Calculated properties

* cluster of 3 Pd atoms on Si(111) with each top Si atom bonded to one CH₃, lowest-energy structure found, unreacted with the surface: GGA-PBEsol (remark: the same calculation in r2SCAN+rVV10 missed its lab check; may include a change of the surface itself; an atom lies within the surface; includes the cost of raising sunken adatoms to the surface; includes a change of depth between the clusters; rests on an intact structure that is metastable against reacting with the surface) reaction energy for cluster(N) → cluster(N−1) + isolated adatom, all adsorbed -5.35 eV
* 3-atom Ta cluster on bare β-Si₃N₄(0001), lowest-energy structure found, unreacted with the surface: r²SCAN+rVV10 (remark: this method missed its lab check; an atom lies within the surface; the intact adatom is only metastable; rests on an intact structure that is metastable against reacting with the surface; the surface is metastable, as it has a lower form) reaction energy for cluster(N) → cluster(N−1) + isolated adatom, all adsorbed -0.60 eV
* a 4-atom Nb cluster on hydroxylated monoclinic HfO2(-111), with 2.3 terminal OH and 2.3 bridging OH per nm², lowest form found, unreacted with the surface: rev-vdW-DF2 (remark: the same calculation in r2SCAN+rVV10 missed its lab check; may include a change of the surface itself; rests on an intact structure that is metastable against reacting with the surface) reaction energy for cluster(N) → cluster(N−1) + isolated adatom, all adsorbed 3.09 eV